First-principles data

* CH3CH2I adsorbed on Rh(111) precovered with 1.3 hfac per nm², 1.57 nm² cell, hfac: hexafluoroacetylacetonate: rev-vdW-DF2 (remark: this method missed its lab check on clean surfaces; the clean surface's cell may differ in width) change in adsorption energy from the clean surface (positive if weaker) -0.27 eV